Calculated properties

| crystal | symmetry | case | method | remark | result |
|---|---|---|---|---|---|
| molybdenum phosphide | P6̄m2, #187 | freestanding (0001) thin film (t = 3.02 nm), 19 atomic planes, Mo termination on each side, ordered F adsorption on the top surface at 5.5 atoms nm⁻² | r2SCAN | - | F height above the topmost atom of the film 1.47 Å; d_min(F_ads–Mo) 2.27 Å |
| B diffusion along the coincidence interface of Ru(0001) with Ta-terminated WC-type TaN(0001) | - | 16:13 coincidence cell, rotation angle 13.9°, TaN strained by 2.2% and 2.2% | PBEsol | the same calculation in r2SCAN missed its lab check; an idealized interface | segregation energy, E_seg, with respect to the most stable bulk site in Ru (negative for attraction) -1.73 eV |
| α-gallium nitride | - | pair made of a N monovacancy and Mn at the Ga position, charge +1, spin 2, about Cs symmetry, nucleus: Mn with 3 N at 1.92 to 1.93 Å, part of the defect and with the most spin | r2SCAN on HSE06 geometries | - | ∫(ρ↑ − ρ↓) dV over the atom's Voronoi cell 3.745 electrons |
| ZrSiO4 | I41/amd | interstitial Ru | DD-RSH-CAM | - | minimum Ru–O interatomic distance in charge state -2 2.04 Å; minimum Ru–O interatomic distance in charge state -3 2.04 Å; minimum Ru–O interatomic distance in charge state -4 2.11 Å |
| diffusion of the N self-interstitial along the Σ11 (113)[1-10] symmetric tilt grain boundary in rock-salt TiN | - | - | RPBE | not checked against measurements | migration activation energy E_a,m parallel to [11̄0] 0.99 eV; migration activation energy E_a,m parallel to [332̄] 2.38 eV; excess migration barrier over bulk for the easiest direction 0.32 eV; migration barrier in the easiest direction minus the bulk's, plus the segregation energy -4.35 eV |
| reaction 5 Sc(MeCp)3(g) + 9/2 SiCl4(g) → Sc5Si3(s) + 15 cyclo[C(CH2)CHCHCHCH](g) + 3/2 SiCl2(g) + 15 HCl(g) | - | - | ωB97M-V with measured sublimation enthalpies and rev-vdW-DF2's formation energy of the solid | this method missed its lab check | heat of reaction at 298 K (ΔH) 43.56 eV |
| Si(001) with an overlayer of Al₂O₃ | - | Al atom (bonded to 4 O at 1.82 to 2.04 Å and 1 Al at 2.78 Å; 1.6 Å from the defect's centre; 2.5 Å into the amorphous Al2O3 from the interface) at an O vacancy (charge 0; 2.8 Å into the amorphous Al2O3 from the interface) in a stack | HSE06 | one small model of the interface | ground-state intrinsic atomic orbital charge q_IAO of Al 1.00 e |
| m-hafnium oxide | - | pair made of an O monovacancy and W at the Hf position, 3-coordinate O site, mean O–Hf bond length 2.08 Å, spin-only moments 2 μB (charge 0) and 3 μB (charge -1), charge 0 in a higher-lying local minimum | r2SCAN | this method missed its lab check | (0/−1) thermodynamic transition level above the valence band edge 3.55 eV; (0/−1) thermodynamic transition level below the conduction band edge 1.04 eV |
| Re adatom on Ir(111) | - | - | transition-state theory on RPBE with r2SCAN+rVV10's prefactor | the same calculation in r2SCAN+rVV10 missed its lab check on barriers | jump rate per path along the easiest diffusion direction at 25 °C 5.9 s⁻¹; jump rate per path along the easiest diffusion direction at 100 °C 1500 s⁻¹; jump rate per path along the easiest diffusion direction at 250 °C 800000 s⁻¹; jump rate per path along the easiest diffusion direction at 400 °C 2.6e+07 s⁻¹ |
| the reaction SiH3Cl* → SiH3* + Cl* on Ru/Si-terminated CsCl-type RuSi(110) precovered with 6.2 CO per nm² | - | 0.97 nm² cell | rev-vdW-DF2 | this method missed its lab check on clean surfaces' barriers; the surface itself rearranges | E_a of the reverse step, with the products adsorbed apart as the reference 0.75 eV |
| monoclinic gallium oxide | - | pair made of Ti at the Ga position and Li at the Ga position, charge +2, spin 3/2, on the Ga site with 4 O at a mean 1.84 Å and the Ga site with 6 O at a mean 2.00 Å, about Cs symmetry, nucleus: O with 1 Li at 1.93 Å and 2 Ga at 2.03 Å, with the most spin | r2SCAN on HSE06 geometries | the ground state is unsure; in a test radical the isotropic part was over 25% off the all-electron value | isotropic part of the ¹⁷O hyperfine tensor -34.2 MHz; ¹⁷O dipolar hyperfine coupling T (A∥ = a_iso + 2T) -42.8 MHz |
| rhombohedral lanthanum aluminate | - | pair made of Si at the Al position and N at the O position, charge +4, C1 symmetry, local vibrational mode: the 3rd highest of 5 found about its light atoms, shared by the defect's N and Si | r2SCAN | - | KE(defect N)/KE(mode) 0.30; KE(defect Si)/KE(mode) 0.29; proportion of the vibrational mode's kinetic energy carried by an O neighbour 1.60 Å away from the Si of the defect (greater share of 2 such neighbours) 0.20; proportion of the vibrational mode's kinetic energy carried by an O neighbour 1.60 Å away from the Si of the defect (lesser share of 2 such neighbours) 0.14; normalized kinetic energy distribution (KED) weight in the mode for a neighboring O atom 1.45 Å away from the defect's N 0.03; tilt of the defect N atom's oscillation direction away from the c-axis 51 ° |
| surface-hydroxylated anatase TiO₂(001) (4.7 OH_t/nm²) | - | Si atom (bonded to 2 H and 2 Cl, and to O of the surface) of intact adsorbed SiH2Cl2, θ = 0.78 nm⁻² | r2SCAN+rVV10 | the real surface's full reconstruction is left out; partly dissociated, with a bond stretched by over 18% | smallest bond length d(Si–H) 1.47 Å; maximum bond distance r_max(Si–H) 1.54 Å; smallest bond length d(Si–Cl) 2.07 Å; maximum bond distance r_max(Si–Cl) 2.51 Å; adsorbate–surface Si–O bond length 1.65 Å; perpendicular height above the outermost heavy atom of the adsorbate-free substrate 0.7 Å |
| Mg-substituted wurtzite ZnS (8.33% cation-site substitution) | - | unstressed, one Zn₄₄Mg₄S₄₈ SQS, uniform polarity inversion across the flat-layer hexagonal state | HSE06 on r2SCAN+rVV10 geometries | - | calculated band-gap energy (at the transition state) 2.69 eV |
| elementary step Al(CH₃)₂(ads) + ZrCl₄(ads) → Al(CH₃)₂Cl(ads) + ZrCl₃(ads) on Al-terminated D0_23 ZrAl₃(110) | - | - | rev-vdW-DF2 | this method puts whole depositions too far uphill | reaction energy with each species adsorbed separately 0.45 eV |
| S vacancy with added H near the interface of amorphous HfO₂ on monolayer MoS₂ | - | distance to interface 1 = 1.5 Å, in 1L-MoS₂ | r2SCAN+rVV10 | one site in one model; a nearby site is lower; a lower state of another sort isn't counted; a broken-symmetry spin state; the passivant doesn't stay bonded at the defect; its depth differs with its charge; not checked against measurements | binding energy (positive if bound) relative to interstitial H 0.2 Å into the amorphous HfO2 (Fermi level at the CBM of monolayer MoS2) 0.31 eV |
| amorphous Al₂O₃/amorphous In₃GaZn₂O₈ heterostructure | - | O vacancy (charge 0; 2.1 Å into the amorphous Al2O3 from the interface; nearest its centre are Al at 1.5 Å, Al at 1.5 Å and O at 2.6 Å) in a stack | PBEsol on HSE06 geometries | atoms' shifts narrowly missed their lab check; one small model of the interface | initial-state Al 2p core-level shift (CLS) in binding energy due to the defect for a single atom at 1.5 Å from its centre (lower in value of 2 inequivalent sites there) 0.43 eV; defect-induced initial-state Al 2p binding-energy shift for one atom 1.5 Å from the defect center (higher-valued of 2 site types at that distance) 0.50 eV; initial-state O 1s core-level shift (CLS) in binding energy due to the defect for a single atom at 2.6 Å from its centre (lower in value of 2 inequivalent sites there) 0.06 eV; defect-induced initial-state O 1s binding-energy shift for one atom 2.6 Å from the defect center (higher-valued of 2 site types at that distance) 0.25 eV; defect-induced O 1s XPS binding energy shift in the initial-state approximation, averaged over 2 atoms located 2.7 Å from the center of the defect -0.03 eV; initial-state shift in the 1s binding energy of one oxygen atom caused by the defect centered 2.8 Å away -0.01 eV |
| hydroxylated wurtzite ZnO(0001), with 5.6 bridging OH per nm² | - | C atom (bonded to 2 O, and to O of the surface) of intact adsorbed CO2, coverage 0.92 per nm² | r2SCAN+rVV10 | the slab has an unscreened polarization field; a bond of the surface opens | smallest bond length d(C–O) 1.28 Å; maximum bond distance r_max(C–O) 1.29 Å; adsorbate–surface C–O bond length 1.32 Å; perpendicular height above the outermost heavy atom of the adsorbate-free substrate 0.6 Å |
| ordered Mg₀.₅Zn₀.₅Se | P4̄m2, #115 | K at the Zn position, atomically ordered alloy | r2SCAN+rVV10 with HSE06 band edges | a further charge may be stable; this method missed its lab check | highest stable defect charge state 0.00 e; lowest value of q among the stable charge states -1 e |
| SiH₃N(CH₃)₂* on CH₃-precovered Si-terminated t-WSi₂(112) (4.8 CH₃ per nm²) | - | cell cross-section 1.24 nm^2 | rev-vdW-DF2 | this method missed its lab check on clean surfaces | adsorbate binding energy (negative = attractive) -0.31 eV |
| Zn(C2H5)2 adsorbed on Ru(0001) precovered with 5.9 Cl per nm² | - | 1.02 nm² cell | rev-vdW-DF2 | an adsorbed state may be short-lived; only a state on top of the layer, and a chemisorbed one may have been missed | Zn-C bond length of the adsorbed species 1.95 Å; internal C-C bond length of the adsorbate 1.53 Å |
| cobalt | P6₃/mmc, #194 | ledge along [0001] on the (101̄0)-oriented surface, 11-fold coordinated Co atom (cutoff 2.92 Å) on the unreconstructed (21̄1̄0) vicinal surface, monolayer-high steps, 3.7 Å wide terraces with closely spaced top two planes, edge termination second lowest in PBEsol energy, with 5-fold coordinated Co as its least coordinated atom | PBEsol | - | outward relaxation perpendicular to the vicinal surface relative to the bulk-terminated position 0.07 Å; mean bond-length relaxation (d − d_bulk)/d_bulk 0.1 %; occupied d-band center relative to the Fermi level -2.19 eV; atomic magnetic moment 1.65 Bohr magnetons |
| O-vacancy defect near the HfO₂(100) (orthorhombic)/SiO₂ (amorphous) interface | - | in orthorhombic HfO₂, 0.3 Å from interface 2, at a mixed 2Hf/1Si coordinated site | HSE06 | one site in one model | net spin magnetic moment in charge state 0 0.00 Bohr magnetons; shortest distance between neighbouring atoms across the vacancy, Si-Hf, charge state 0 2.97 Å |
| MgO in the rock-salt structure with Cd occupying 1 of the 16 Mg sites in the cell | - | zero stress, Im-3m, pseudocubic axes a ≤ b ≤ c | PBEsol | the same calculation in r2SCAN+rVV10 missed its lab check | soft-mode frequency (E ∥ a) 326 cm-1; soft-mode frequency (E ∥ b) 326 cm-1; soft-mode frequency along the c axis 326 cm-1; relative weight of the soft mode in the phonon part of the permittivity (E ∥ a) 0.32; b-axis soft-mode contribution normalized to the b-axis ionic dielectric constant 0.32; soft-mode share of the c-axis lattice permittivity 0.32 |
| In₂O₃ in the amorphous phase | - | O atom (bonded to 4 In at 2.07 to 2.17 Å), non-defective cell, melt-quench realization 5 | r2SCAN with semicore states | such values missed their lab check; a learned potential made the glass | nuclear quadrupole coupling constant C_Q of ¹⁷O 2.20 MHz |
| substitutionally Nb-doped MgZnO₂ (Pmc21, 12.5% of Mg sites, 2.6×10²¹ cm⁻³) | - | chemically ordered alloy, periodic neutral impurities, r2SCAN lattice of the undoped host, spin-orbit coupling neglected | TASK on r2SCAN geometries | not checked against measurements | calculated mean energy of the majority-spin Nb d level in the gap relative to the VBM 3.53 eV; calculated lower band edge of the majority-channel Nb d gap level with respect to the VBM 3.50 eV; calculated E_top of the majority-spin Nb d gap level − E_VBM 3.56 eV; fractional occupation of the majority-spin Nb d level within the gap 100 %; localization on Nb of the majority-spin Nb d level in the gap 79 % |
| amorphous indium gallium zinc oxide with an atomic ratio of In:Ga:Zn = 2:1:3 | - | Zn atom (bonded to 4 O; 3.83 Å from the defect) at interstitial H (charge -1; as a hydroxyl; nearest metals Zn at 2.3 Å, Zn at 2.4 Å, Ga at 2.7 Å, Zn at 2.9 Å and Ga at 3.0 Å) | r2SCAN | such values missed their lab check; a learned potential made the glass; it may ionize in a larger cell; metals trap two of the electrons, and in HSE06 such forms are almost never as stable as charge +1; the sign means little, as η is near 1 | ⁶⁷Zn C_Q -23.1 MHz; asymmetry η_Q of the quadrupole coupling tensor 0.96 |
| 2H-MoTe2 (P63/mmc) with Br on 2.08% of the Te sites (5.4×10²⁰ cm⁻³) | - | bulk layered crystal, periodic array of neutral dopants, at the undoped r2SCAN+rVV10 lattice, site symmetry m, no spin-orbit coupling | TASK on r2SCAN+rVV10 geometries | not checked against measurements; another form is close in energy, and other methods may prefer it | total magnetic moment per dopant 1 Bohr magnetons; Br magnetic moment 0.01 Bohr magnetons; magnetic moment on the atoms neighboring Br 1.51 Bohr magnetons |
| amorphous Al₂O₃/amorphous InGaZn₄O₇ heterostructure | - | model's 51 O atoms bonded to three Al in the amorphous Al2O3 in a stack | PBEsol on HSE06 geometries | atoms' shifts narrowly missed their lab check; one small model of the interface | mean initial-state O 1s binding energy shift relative to the average in the amorphous Al₂O₃ interior 0.07 eV; initial-state O 1s XPS shift (minimum, referenced to the average peak position inside the amorphous Al₂O₃ film) -1.02 eV; highest O 1s core-level BE shift excluding final-state effects, referenced to the mean line inside the amorphous Al₂O₃ 1.08 eV |
| quartz (silica) | P3₂21, #154 | pair made of Sn at the Si position and Hf at the Si position, charge +1, spin 1/2, about C1 symmetry, nucleus: Si with 4 O at 1.61 to 1.62 Å, 4.74 Å from the atom with the most spin | HSE06 | the isotropic part lacks core polarization | ²⁹Si isotropic hyperfine coupling constant 0.64 MHz; anisotropic part b of the silicon-29 hyperfine interaction (where A∥ = a + 2b) -0.10 MHz |
| reaction of adsorbed SiH₄ with adsorbed F to give adsorbed SiH₃ and adsorbed HF on Rh(111) pre-covered with 11.9 F atoms per nm² | - | cell cross-section 1.01 nm^2 | r2SCAN+rVV10//rev-vdW-DF2 | not checked against measurements; it may split as it lands; an adsorbed state may be short-lived; the slab's lower magnetic state isn't used | reaction energy with each species adsorbed separately -1.66 eV |
| hydroxylated monoclinic-phase ZrO₂(1̄11) at 4.5 bridging OH per nm² | - | reaction O-H* + Zr(OtBu)4 → O-Zr(OtBu)3* + tBuOH (first ligand exchange), slab area 1.33 nm² per cell | transition-state theory on r2SCAN+rVV10 | this method missed its lab check on barriers; the products lie above the transition state | lg(k/s⁻¹) for passage over the barrier from the adsorbed state at 100 °C 2.4; lg(k/s⁻¹) for passage over the barrier from the adsorbed state at 200 °C 4.5; lg(k/s⁻¹) for passage over the barrier from the adsorbed state at 300 °C 5.9; lg(k/s⁻¹) for passage over the barrier from the adsorbed state at 400 °C 6.8 |